DFT results

[r2SCAN] fcc Ir [Fm3̄m]: density of states within about 0.2 eV of the Fermi level = 0.874 states/eV per atom, mean Fermi velocity = 8.241 10⁵ m/s, shear modulus (Hill average) = 233.0 GPa, Young's modulus (Hill average) = 576.2 GPa, elastic constant C11 = 619.1 GPa, elastic constant C12 = 237.4 GPa [measured: shear modulus = 210 GPa (fcc), Young's modulus = 517 GPa (fcc, 293 K, static), C11 = 600 GPa (fcc, 298 K, adiabatic), C12 = 242 GPa (single crystal, 300 K)]